First-principles data

According to ωB97M-V//ωB97X-D3(BJ), gaseous Co(CO)2(NO)(NMe3) (name: dicarbonyl(nitrosyl)(trimethylamine)cobalt) (remark: spin-contaminated) has a Co 3d character of the orbital vacated on vertical ionization of 49 %, a N 2p character of the orbital vacated on vertical ionization of 24 %, an O 2p character of the orbital vacated on vertical ionization of 19 % and an rms radius of the orbital vacated by ionization without geometry relaxation of 1.6 Å.